First-principles data

1. KPb₂LaBr₈ (P2/m, #10): r2SCAN+rVV10 shifted to the HSE06 gap RI at 589 nm (37° from the c axis) 2.00, real part of the refractive index at 589 nm with the electric field 37° off the a axis 2.05, RI at 589 nm (along b) 2.07
2. β-ReCl₄: r2SCAN+rVV10 shifted to the HSE06 gap RI at 589 nm (along b) 2.30, RI at 589 nm (36° from the c axis) 2.36, real part of the refractive index at 589 nm with the electric field 39° off the a axis 2.82
3. CsTlCoCl₄ (P2₁/m, #11): r2SCAN+U+rVV10 shifted to the HSE06 gap RI at 589 nm (along b) 1.82, RI at 589 nm (11° from the c axis) 1.84, real part of the refractive index at 589 nm with the electric field 27° off the a axis 1.86
4. K4BaH6 (Cmcm): r2SCAN shifted to the HSE06 gap a-axis refractive index at 589 nm 1.72, RI at 589 nm (along b) 1.70, refractive index at 589 nm for light polarized along c 1.69
5. OsSbTe (P2₁/c, #14): r2SCAN shifted to the HSE06 gap RI at 589 nm (along b) 4.61, refractive index at 589 nm for light polarized nearly perpendicular to the ab plane 4.60, real part of the refractive index at 589 nm with the electric field 6° off the a axis 4.99
6. V(SO4)F3 (Pbcn): r2SCAN+rVV10 shifted to the HSE06 gap a-axis refractive index at 589 nm 1.92, RI at 589 nm (along b) 2.88, refractive index at 589 nm for light polarized along c 2.11
7. RbAuBrCl₂ (C2/m, #12): r2SCAN+rVV10 shifted to the HSE06 gap refractive index at 589 nm for light polarized along c 1.92, RI at 589 nm (along b) 2.25, refractive index n at 589 nm for polarisation normal to (100) 2.08
8. As₂Se₃ (R3̄m, #166): r2SCAN+rVV10 shifted to the HSE06 gap n_o(589 nm) 6.14, refractive index at 589 nm for light polarized along c 6.15; vs observed: As2Se3 (amorphous): refractive index = 2.8014 (at 3000 nm, 298 K); As2Se3 (phase not stated): refractive index = 2.9 (single crystal, at 20000 nm, along c)
9. InSn₂VCl₈ (P1̄, #2): r2SCAN+U+rVV10 shifted to the HSE06 gap real part of the refractive index at 589 nm with the electric field 35° off the a axis 2.09, index of refraction at 37° to the b-axis for a wavelength of 589 nm 2.20, RI at 589 nm (16° from the c axis) 2.28
10. NdSmGeBr₂ (P3m1, #156): r2SCAN+rVV10 shifted to the HSE06 gap n_o(589 nm) 1.79, refractive index at 589 nm for light polarized along c 3.28
11. Ag₅Co₂F₁₂ (C2/m, #12): r2SCAN+U shifted to the HSE06 gap RI at 589 nm (43° from the c axis) 2.10, real part of the refractive index at 589 nm with the electric field 24° off the a axis 2.66, RI at 589 nm (along b) 2.64
12. GdSeI (Pmmn, #59): r2SCAN+rVV10 shifted to the HSE06 gap a-axis refractive index at 589 nm 2.46, RI at 589 nm (along b) 2.48, refractive index at 589 nm for light polarized along c 2.33
13. Ca3Sm2PuN6 (C2/m): r2SCAN shifted to the HSE06 gap RI at 589 nm (along b) 2.88, refractive index at 589 nm for light polarized nearly perpendicular to the ab plane 2.80, real part of the refractive index at 589 nm with the electric field 3° off the a axis 3.14
14. MgSb₂F₈ (C2/m, #12): r2SCAN+rVV10 shifted to the HSE06 gap real part of the refractive index at 589 nm with the electric field 52° off the a axis 1.63, RI at 589 nm (34° from the c axis) 1.69, RI at 589 nm (along b) 1.69
15. K₃InNp₂S₆ (C2/m, #12): r2SCAN+rVV10 shifted to the HSE06 gap RI at 589 nm (along b) 1.04, a-axis refractive index at 589 nm 1.05, refractive index along c* at a wavelength of 589 nm 2.24
16. Ba₃Ca₄Sn₄ (Immm, #71): r2SCAN shifted to the HSE06 gap a-axis refractive index at 589 nm 3.86, RI at 589 nm (along b) 5.49, refractive index at 589 nm for light polarized along c 4.44
17. FeAsO₄ (P3₁21, #152): r2SCAN+U shifted to the HSE06 gap n_o(589 nm) 1.79, refractive index at 589 nm for light polarized along c 1.83
18. LiSrYSe3 (C2/m): r2SCAN+rVV10 shifted to the HSE06 gap RI at 589 nm (3° from the c axis) 2.49, RI at 589 nm (along b) 2.55, refractive index (589 nm, nearly ⊥ bc plane) 2.56
19. BaCu2F8 (I422): r2SCAN shifted to the HSE06 gap n_o(589 nm) 1.55, refractive index at 589 nm for light polarized along c 1.70
20. Cs₂Sb₃O(PO₄)₃ (P1̄, #2): r2SCAN shifted to the HSE06 gap RI at 589 nm (37° from the c axis) 1.76, real part of the refractive index at 589 nm with the electric field 17° off the a axis 1.77, index of refraction at 38° to the b-axis for a wavelength of 589 nm 1.79
21. C₆H₁₆Cl₄N₂Pb (P2₁/c, #14): r2SCAN shifted to the HSE06 gap + SOC refractive index n at 589 nm for polarisation normal to (100) 1.78, RI at 589 nm (along b) 1.81, refractive index at 589 nm for light polarized along c 1.84
22. Ba2CaGa2P4 (C2/m): r2SCAN+rVV10 shifted to the HSE06 gap RI at 589 nm (along b) 3.37, RI at 589 nm (28° from the c axis) 3.54, real part of the refractive index at 589 nm with the electric field 48° off the a axis 3.73
23. AlSe (P6₃/mmc, #194): r2SCAN+rVV10 shifted to the HSE06 gap n_o(589 nm) 2.73, refractive index at 589 nm for light polarized along c 2.57
24. Tl3IF2 (P21/m): r2SCAN shifted to the HSE06 gap + SOC real part of the refractive index at 589 nm with the electric field 14° off the a axis 2.45, RI at 589 nm (along b) 2.45, RI at 589 nm (23° from the c axis) 2.54
25. AgScP₂O₇ (C2, #5): r2SCAN shifted to the HSE06 gap RI at 589 nm (37° from the c axis) 1.74, real part of the refractive index at 589 nm with the electric field 48° off the a axis 1.76, RI at 589 nm (along b) 1.76
26. C30H26Co3O16 (P-1): r2SCAN+rVV10 shifted to the HSE06 gap index of refraction at 49° to the b-axis for a wavelength of 589 nm 1.67, real part of the refractive index at 589 nm with the electric field 5° off the a axis 1.81, RI at 589 nm (35° from the c axis) 1.85
27. Cu₃B₆O₁₂·H₂O (Fdd2, #43): r2SCAN shifted to the HSE06 gap a-axis refractive index at 589 nm 1.82, RI at 589 nm (along b) 1.84, refractive index at 589 nm for light polarized along c 1.79
28. LuPoBr (Pmmn): r2SCAN+rVV10 shifted to the HSE06 gap a-axis refractive index at 589 nm 2.92, RI at 589 nm (along b) 3.19, refractive index at 589 nm for light polarized along c 2.51
29. KGaCl₄ (Pnma, #62): r2SCAN+rVV10 shifted to the HSE06 gap a-axis refractive index at 589 nm 1.67, RI at 589 nm (along b) 1.66, refractive index at 589 nm for light polarized along c 1.66
30. Li₂CuTaSe₄ (P4̄2m, #111): r2SCAN+rVV10 shifted to the HSE06 gap n_o(589 nm) 2.28, refractive index at 589 nm for light polarized along c 2.48
31. CuAlCOCl₄ (P1̄, #2): r2SCAN+rVV10 shifted to the HSE06 gap real part of the refractive index at 589 nm with the electric field 17° off the a axis 1.66, RI at 589 nm (25° from the c axis) 1.66, index of refraction at 6° to the b-axis for a wavelength of 589 nm 1.78
32. ordered Rb₂Mg₀.₅Cd₀.₅Pb (C2/m, #12): r2SCAN shifted to the HSE06 gap refractive index (589 nm, nearly ⊥ bc plane) 2.82, RI at 589 nm (8° from the c axis) 3.17, RI at 589 nm (along b) 1.83